Computed values

ordered AlAs$_{0.5}$Sb$_{0.5}$ (Pmn2$_{1}$, No. 31) by PET-OMAD-S (machine-learned potential) -> Debye temperature from elastic constants 308.3 K